First-principles data

PtCu2Al (space group C2/m) by SG4 (remark: doubtful: it includes the strain energy of another functional's geometry) → ΔEf -0.4 eV/atom
La2NiPtPd4B (space group I4mm) by r2SCAN meta-GGA → ΔEf -0.7 eV/atom